DFT results

| formula | space group | case | method | strain energy per atom [meV atom⁻¹] | mean in-plane normal stress in the tension-positive convention [GPa] |
|---|---|---|---|---|---|
| CuInTe2 | I-42d | (110) biaxial strain, ε = -1.5% | BEEF-vdW | 3.385 | -1.116 |
| monoclinic wolframite ScNbO4 | - | (001) biaxial strain, ε = +2% | CHGNet 0.3.0 (machine-learned potential) | 5.894 | 3.741 |